First-principles data

## activated complex through which RuHF4 and SiH4 exchange ligands in the gas phase to form RuH2F3 and SiH3F, via the spin-doublet route
ωB97X-D3(BJ) results
remark: spin-contaminated
imaginary frequency ν‡ (absolute value): 581 cm^-1
Ru–Si distance for the extra bond between the two reactants: 2.92 Å
Ru-Si Mayer bond order (extra bond between the reactants): 0.24
q_Hirshfeld (first reactant fragment): -0.10 e
N_α − N_β on the first reactant fragment: 0.94

## the transition state of the gas-phase silylation V(N(CH3)2)4 + SiH4 → V(N(CH3)2)3(SiH3) + HN(CH3)2, doublet path
ωB97X-D3(BJ) results
imaginary frequency ν‡ (absolute value): 545 cm^-1
q_Hirshfeld (first reactant fragment): 0.41 e
N_α − N_β on the first reactant fragment: 0.99

## the transition state of the gas-phase ligand exchange Mo(CH3)2F4 + Al(CH3)3 → Mo(CH3)3F3 + Al(CH3)2F, singlet path
ωB97X-D3(BJ) results
imaginary frequency ν‡ (absolute value): 175 cm^-1
q_Hirshfeld (first reactant fragment): 0.21 e

## TS of the protolysis SiHCl2OCH3(g) + CH3OH(g) → SiHCl(OCH3)2(g) + HCl(g), singlet pathway
ωB97X-D3(BJ) results
imaginary frequency ν‡ (absolute value): 125 cm^-1
q_Hirshfeld (first reactant fragment): -0.26 e

## the transition state in the aqueous cleavage of the Hf-O bond of Hf(OH)3-OHf(OH)3 (a cluster model of HfO2) by OH⁻, 4 further explicit waters, etchant at 1 mol/L, hydrolysis; at this point: Hf-O breaks
B3LYP-D4/C-PCM results
imaginary frequency (absolute value): 75 cm^-1

## TS of the protolysis PtF6(g) + CH3CH2OH(g) → Pt(CH3CH2O)F5(g) + HF(g), on the triplet potential energy surface, elementary step 2 of 2
ωB97X-D3(BJ) results
imaginary frequency ν‡ (absolute value): 122 cm^-1
q_Hirshfeld (first reactant fragment): -0.27 e
N_α − N_β on the first reactant fragment: 0.99

## TS of the protolysis WCl2F4(g) + HCl(g) → WCl3F3(g) + HF(g), singlet pathway
ωB97X-D3(BJ) results
imaginary frequency ν‡ (absolute value): 488 cm^-1
q_Hirshfeld (first reactant fragment): -0.02 e

## TS of the protolysis Hf(CH3O)Cl3(g) + CH3OH(g) → Hf(CH3O)2Cl2(g) + HCl(g), singlet pathway
ωB97X-D3(BJ) results
imaginary frequency ν‡ (absolute value): 180 cm^-1
q_Hirshfeld (first reactant fragment): 0.01 e

## TS of the protolysis Si(CH3)(OCH3)3(g) + CH3OH(g) → Si(OCH3)4(g) + CH4(g), singlet pathway
ωB97X-D3(BJ) results
imaginary frequency ν‡ (absolute value): 1247 cm^-1
Si–H distance for the extra bond between the two reactants: 1.84 Å
Si-H Mayer bond order (extra bond between the reactants): 0.15
q_Hirshfeld (first reactant fragment): -0.02 e

## second activated complex formed as water breaks the Si–N bond of Si(NHSiH3)(NH2)2-NH2 (a cluster mimicking silicon nitride) with the help of H3PO4 in an aqueous medium, 3 further explicit waters, etchant at 1 mol/L, associative path; at this point: 2 H transfers
B3LYP-D4/C-PCM results
imaginary frequency (absolute value): 880 cm^-1

## TS of the protolysis Hf(CH3O)(NH2)3(g) + NH3(g) → Hf(NH2)4(g) + CH3OH(g), singlet pathway
ωB97X-D3(BJ) results
imaginary frequency ν‡ (absolute value): 726 cm^-1
q_Hirshfeld (first reactant fragment): 0.00 e

## the transition state of the gas-phase addition WO2Cl2 + HCOOH → WO(HCOO)(OH)Cl2, singlet path, step 1 of 2
ωB97X-D3(BJ) results
imaginary frequency ν‡ (absolute value): 53 cm^-1
q_Hirshfeld (first reactant fragment): 0.03 e

## the transition state of the gas-phase protolysis Si(CH3)3(N(CH3)2) + CH3CH2OH → Si(CH3)2(N(CH3)2)(OCH2CH3) + CH4, singlet path
ωB97X-D3(BJ) results
imaginary frequency ν‡ (absolute value): 923 cm^-1
q_Hirshfeld (first reactant fragment): -0.08 e

## TS of the protolysis MoF5(g) + HCOOH(g) → Mo(HCOO)F4(g) + HF(g), via the spin-doublet route
ωB97X-D3(BJ) results
imaginary frequency ν‡ (absolute value): 84 cm^-1
q_Hirshfeld (first reactant fragment): 0.03 e
N_α − N_β on the first reactant fragment: 0.96

## TS of the protolysis AlH(CH3)2(g) + CH3SH(g) → AlH(CH3S)(CH3)(g) + CH4(g), singlet pathway
ωB97X-D3(BJ) results
imaginary frequency ν‡ (absolute value): 1203 cm^-1
Al–H distance for the extra bond between the two reactants: 1.84 Å
Al-H Mayer bond order (extra bond between the reactants): 0.15
q_Hirshfeld (first reactant fragment): -0.07 e

## activated complex through which Al(CH3)2Cl and GeH4 exchange ligands in the gas phase to form AlH(CH3)Cl and GeH3CH3, singlet pathway
ωB97X-D3(BJ) results
imaginary frequency ν‡ (absolute value): 371 cm^-1
Al–Ge distance for the extra bond between the two reactants: 2.69 Å
Al-Ge Mayer bond order (extra bond between the reactants): 0.31
q_Hirshfeld (first reactant fragment): -0.07 e